| Compound | Space group | Case | Functional | Remark | Defect–dislocation binding energy at E_F = E_V + 0.76 eV, positive for attraction [eV] | Defect–dislocation binding energy at E_F = E_V + 2.61 eV, positive for attraction [eV] |
|---|---|---|---|---|---|---|
| silicon carbide | P6_3mc, hexagonal | Sn substituting for Si at the 90° Si-core basal Shockley partial, 4H polytype, Burgers vector 1/3⟨1-100⟩, line along ⟨11-20⟩, glide plane (0001), core structure: glide set, with the single-period reconstruction, one defect per 12.3 Å of line | HSE06 on r²SCAN geometries | the same calculation in r2SCAN missed its lab check in Si | 0.79 | 0.79 |